Computed values

According to transition-state theory on r2SCAN+rVV10, the reaction Mo-[C3H7Si]* + MoO2Cl2 → Mo-MoOCl2(O[C3H7Si])* at a full inhibitor layer of trichloro(propyl)silane (bound by Si(nPr)Cl3 → SiC3H7* + 3 Cl*; 2.0 per nm²) on bare Mo(110) (1.54 nm² cell, gas at 10 Pa) (remark: not checked against measurements; from a constrained structure, not a true saddle; the top may be a constrained point on the way into the layer; with estimated vibrations) has a log10 of the prefactor of the reaction from the adsorbed state in s⁻¹ (400 °C) of 12.2 and a log10 of the rate constant of the reaction from the adsorbed state in s⁻¹ (400 °C) of 11.0.
At the transition-state theory on r2SCAN+rVV10 level, the reaction O-H* + HfCp(NMe2)3 → O-Hf(C5H5)(NMe2)2* + HNMe2 (HfCp(NMe2)3 = (cyclopentadienyl)tris(dimethylamido)hafnium) at a full inhibitor layer of pivalic acid (bound by tBuCOOH + OH* → C5H9O2* + H2O; 3.3 per nm²), less one molecule per cell, on amorphous HfO2 with 6.7 OH per nm² (1.19 nm² cell, gas at 10 Pa) (remark: not checked against measurements; one patch of a glass that a learned potential made; with estimated vibrations) shows a log10 of the prefactor of the reaction from the adsorbed state in s⁻¹ (250 °C) of 8.1 and a log10 of the rate constant of the reaction from the adsorbed state in s⁻¹ (250 °C) of -12.7.
At the transition-state theory on r2SCAN+rVV10 level, the reaction Ru(PhEt)(Et-chd) → Ru(PhEt)* + Et-chd* (Ru(PhEt)(Et-chd) = (1-ethyl-1,4-cyclohexadiene)(ethylbenzene)ruthenium) at a full inhibitor layer of butanal (bound by butanal → C4H7O* + ½ H2; 3.8 per nm²), less one molecule per cell, on bare Ru(0001) (1.57 nm² cell, gas at 10 Pa) (remark: not checked against measurements; from a constrained structure, not a true saddle; the inhibitors move aside, over an unknown barrier; with estimated vibrations) shows a log10 of the prefactor of the reaction from the adsorbed state in s⁻¹ (250 °C) of 15.0 and a log10 of the rate constant of the reaction from the adsorbed state in s⁻¹ (250 °C) of -2.3.
At the transition-state theory on r2SCAN+rVV10 level, the reaction N-H* + Ru(C6H6)(chd) → N-Ru(chd)(C6H6·H)* (Ru(C6H6)(chd) = (benzene)(1,3-cyclohexadiene)ruthenium) on amorphous Si₃N₄ with surface densities of 4.3 NH₂ and 4.3 NH per nm² (10 Pa gas pressure, 1.16 nm² cell) (remark: this method missed its lab check on sticking probabilities; a lower path may exist; its edge-sharing tetrahedra may be unusually reactive; one patch of a glass that a learned potential made; the slab has a lower form; with estimated vibrations) shows a log10 of the prefactor of the reaction from the adsorbed state in s⁻¹ (250 °C) of 13.3 and a log10 of the rate constant of the reaction from the adsorbed state in s⁻¹ (250 °C) of -4.2.
According to transition-state theory on r2SCAN+rVV10, the reaction SiMe(NMe2)3 → SiMe(NMe2)2* + NMe2* (SiMe(NMe2)3 = tris(dimethylamino)(methyl)silane) on pristine W(110) (10 Pa gas pressure, 1.13 nm² cell) (remark: this method missed its lab check on sticking probabilities) has a log10 of the prefactor of the reaction from the adsorbed state in s⁻¹ (250 °C) of 12.4, a log10 of the rate constant of the reaction from the adsorbed state in s⁻¹ (250 °C) of 12.5, a log10 of the reverse rate constant in s⁻¹ (250 °C) of -5.9 and a log10 of the reaction probability per collision (250 °C) of 0.0.
At the transition-state theory on r2SCAN+rVV10 level, the reaction O-[C4H12NSi]* + WCl5 → O-WCl4* + [C4H12NSi]Cl at a full inhibitor layer of bis(dimethylamino)dimethylsilane (bound by SiMe2(NMe2)2 + H* → SiC4H12N* + C2H7N; 2.1 per nm²), less one molecule per cell, on amorphous SiO₂ surface bearing 4.1 OH groups per nm² (10 Pa gas pressure, 1.45 nm² cell) (remark: not checked against measurements; one patch of a glass that a learned potential made; the reference layer relaxed to a lower form; the slab has a lower form; with estimated vibrations) shows a log10 of the prefactor of the reaction from the adsorbed state in s⁻¹ (400 °C) of 13.2 and a log10 of the rate constant of the reaction from the adsorbed state in s⁻¹ (400 °C) of -3.9.
According to transition-state theory on r2SCAN+rVV10, the reaction [C5H7O2]* + MoO2Cl2 → Cl* + [C5H7O2]MoO2Cl* at a full inhibitor layer of acetylacetone (enol) (bound by Hacac + OH* → C5H7O2* + H2O; 3.6 per nm²), less one molecule per cell, on amorphous Al₂O₃ surface bearing 7.2 OH groups per nm² (10 Pa gas pressure, 1.11 nm² cell) (remark: not checked against measurements; a surface atom is drawn up, over an unknown barrier; from a constrained structure, not a true saddle; one patch of a glass that a learned potential made; the slab has a lower form; the top may be a constrained point on the way into the layer; with estimated vibrations) has a log10 of the prefactor of the reaction from the adsorbed state in s⁻¹ (400 °C) of 12.4 and a log10 of the rate constant of the reaction from the adsorbed state in s⁻¹ (400 °C) of 8.7.
According to transition-state theory on r2SCAN+rVV10, the reaction O-[C4H12NSi]* + Hf(NMe2)4 → O-Hf(NMe2)3* + [C4H12NSi]NMe2* (Hf(NMe2)4 = tetrakis(dimethylamido)hafnium) at a full inhibitor layer of bis(dimethylamino)dimethylsilane (bound by SiMe2(NMe2)2 + H* → SiC4H12N* + C2H7N; 2.3 per nm²), less one molecule per cell, on hydroxylated monoclinic ZrO₂(1̄11) with 4.5 bridging OH nm⁻² (10 Pa gas pressure, 1.33 nm² cell) (remark: not checked against measurements; an unconfirmed saddle; with estimated vibrations) has a log10 of the prefactor of the reaction from the adsorbed state in s⁻¹ (250 °C) of 13.1 and a log10 of the rate constant of the reaction from the adsorbed state in s⁻¹ (250 °C) of -23.6.
According to transition-state theory on r2SCAN+rVV10, the reaction Zr(NMe2)4 → Zr(NMe2)3* + NMe2* (Zr(NMe2)4 = tetrakis(dimethylamido)zirconium) on pristine Cu(111) (10 Pa gas pressure, 0.88 nm² cell) (remark: this method missed its lab check on sticking probabilities; crowded by its periodic images) has a log10 of the prefactor of the reaction from the adsorbed state in s⁻¹ (250 °C) of 12.7 and a log10 of the rate constant of the reaction from the adsorbed state in s⁻¹ (250 °C) of 7.1.
At the transition-state theory on r2SCAN+rVV10 level, the reaction [C5H7O2]* + Ru(tmm)(CO)3 → [C5H7O2]Ru(tmm)(CO)2* + CO (Ru(tmm)(CO)3 = tricarbonyl(trimethylenemethane)ruthenium) at a full inhibitor layer of acetylacetone (enol) (bound by Hacac → C5H7O2* + ½ H2; 3.4 per nm²) on clean TiN (100) facet (10 Pa gas pressure, 1.78 nm² cell) (remark: not checked against measurements; from a constrained structure, not a true saddle; its electronic state is in doubt; with estimated vibrations) shows a log10 of the prefactor of the reaction from the adsorbed state in s⁻¹ (250 °C) of 11.3 and a log10 of the rate constant of the reaction from the adsorbed state in s⁻¹ (250 °C) of -37.5.